crystal	space group	system	theory	remark	result
zircon-type ZrSiO4	-	In at the Zr position (In(Zr))	HSE	a lower state may be missing; the host's gap may be too narrow; not checked against measurements	transition level (-1/+1) above Ev 0.53 eV; transition level (-1/+1) below Ec 5.92 eV
gas-phase reaction Nb(tBu)Cl4 → NbCl4 + tBu	-	-	CCSD(T)//PBE0-D3(BJ)	not checked against measurements	BDE at 298 K 133.8 kJ/mol
rutile SnO2	P42/mnm	N on O's site, charge -1	r²SCAN	-	smallest eigenvalue of the on-site force-constant matrix of N 3.4 eV/Å²; on-site force constant of N along the intermediate principal axis 24.1 eV/Å²; N self-force constant along the stiffest principal axis 35.9 eV/Å²
α-Al2O3	R-3c	C on Al's site next to a vacancy of O, charge 0, spin 1/2, about C1 symmetry, nucleus: C with 2 O at 1.47 Å and 1 Al at 2.23 Å, part of the defect and with the most spin	HSE	this charge is never the stable one	¹³C Fermi contact term a 243 MHz; dipolar ¹³C hyperfine coupling constant T (A∥ = a_iso + 2T) 83.5 MHz; Voronoi atomic spin population ρ 0.755 electrons; PAW-sphere s spin population of the atom 0.047 electrons; p-orbital spin population in the atom's PAW sphere 0.428 electrons